Simulation summary

| Crystal | Space group | System | Theory | Remark | top zone-centre optical mode [cm⁻¹] |
|---|---|---|---|---|---|
| TiSe | P-6m2 | on the lattice of TiS | PBEsol | without LO-TO splitting | 371 |
| rhombohedral Al2 B4 N5 P1 | R3 | - | PET-OMAD-S (machine-learned potential) | without LO-TO splitting | 1203 |
| ReB2-type ruthenium diboride | P6_3/mmc | uniaxial ε_[0001] = +2%, ε⊥ = 0 | PET-OMAD-S (machine-learned potential) | without LO-TO splitting | 705 |
| trigonal Cs2 La2 S1 Se3 | P3m1 | (0001) in-plane biaxial strain of +1.5% | r2SCAN | without LO-TO splitting | 225 |
| monoclinic monocalcium aluminate | P2_1/m | uniaxial ε_[100] = +2.4%, ε⊥ = 0 | PBEsol | without LO-TO splitting | 725 |
| orthorhombic Ge1 Sr2 Zn3 | Pmm2 | - | HSE06 | without LO-TO splitting | 208 |
| orthorhombic Fe1 Mo1 Ti1 | Imma | - | PBEsol | without LO-TO splitting | 368 |
| trigonal La1 Mg1 P2 Pt2 | P-3m1 | lattice parameters set to MgLaNi2P2 values | r2SCAN | without LO-TO splitting | 385 |
| trigonal Hf2 O1 Sn2 | P-3m1 | - | r2SCAN | without LO-TO splitting | 363 |
| triclinic Cs2 O1 Sb2 Te3 | P1 | - | MACE-MPA-0 (machine-learned potential) | without LO-TO splitting | 493 |
| Ga2At3 | I41/amd | - | PBEsol | without LO-TO splitting | 122 |
| NiAs-type PtSn | P6_3/mmc | +1.5% biaxial (0001) strain at constant perpendicular cell length | PET-OMat-S (machine-learned potential) | without LO-TO splitting | 175 |
| hexagonal Au1 Cu5 | P-62m | lattice parameters set to AuZn5 values | r2SCAN | without LO-TO splitting | 156 |
| tetragonal Ni1 Pt2 Ru3 | P4/mmm | (100) in-plane biaxial strain of +1.5% | PBEsol | without LO-TO splitting | 236 |
| cubic B1 N3 Ti4 | Pm-3m | - | HSE06 | without LO-TO splitting | 687 |
| orthorhombic Cd1 Hg4 Se2 Te3 | Imm2 | - | r2SCAN | without LO-TO splitting | 169 |